Computed values

Compound	Space group	Case	Functional	Result
Pb4SSe2Te	R3m	+1.5% biaxial strain in the (11-20) plane	r²SCAN	energy relative to the unstrained cell 2.918 meV/atom; mean in-plane stress, positive in tension 0.938 GPa
tetragonal Br4InK3	I4/mmm	(001) in-plane biaxial strain of +3.6%	LDA	energy relative to the unstrained cell 13.24 meV/atom; mean in-plane stress, positive in tension 1.620 GPa
dehydroxylated pyrophyllite (Al2Si4O11)	P-1	+0.75% biaxial strain in the (001) plane	rVV10	energy relative to the unstrained cell 1.251 meV/atom; mean in-plane stress, positive in tension 2.052 GPa
tetragonal AgHg2InSe4	I-42m	(001) in-plane biaxial strain of -1%	PET-MAD-S 1.6 (machine-learned potential)	energy relative to the unstrained cell 0.576 meV/atom; mean in-plane stress, positive in tension -0.320 GPa
GaO	Immm	+1.5% biaxial strain in the (001) plane	r²SCAN	energy relative to the unstrained cell 4.926 meV/atom; mean in-plane stress, positive in tension 3.858 GPa
tetragonal beryllium selenide	P42/mnm	uniaxial strain ∥ [001]: -1%	PET-MAD-S 1.6 (machine-learned potential)	energy relative to the unstrained cell 0.728 meV/atom; uniaxial stress, positive in tension -1.360 GPa
monoclinic AuIn4Pd2	C2/m	shear strain of +1.5% between the [010] and [001] directions	MACE-MPA-0 (machine-learned potential)	energy relative to the unstrained cell 0.367 meV/atom; shear stress 0.348 GPa
CdHg3Te4	I-42m	+4.5% shear strain between [001] and [110]	r²SCAN	energy relative to the unstrained cell 4.410 meV/atom; shear stress 0.898 GPa
Ga2AlTe3	C2/m	+2.4% uniaxial strain along [010], other dimensions held	PET-OMat-S+D3(BJ) (machine-learned potential)	energy relative to the unstrained cell 3.730 meV/atom; uniaxial stress, positive in tension 1.609 GPa
monoclinic CdHgSSe3Zn2	Cm	+1.5% biaxial strain in (001), no Poisson relaxation	PBEsol	energy relative to the unstrained cell 4.380 meV/atom; mean in-plane stress, positive in tension 1.863 GPa
chalcopyrite copper indium sulfide	I-42d	(001) in-plane biaxial strain of +1%	SOGGA	energy relative to the unstrained cell 0.816 meV/atom; mean in-plane stress, positive in tension 0.698 GPa
tetragonal Br4I2K2LiSc	I4/m	+1.5% biaxial strain in (110), no Poisson relaxation	PBEsol	energy relative to the unstrained cell 1.875 meV/atom; mean in-plane stress, positive in tension 0.618 GPa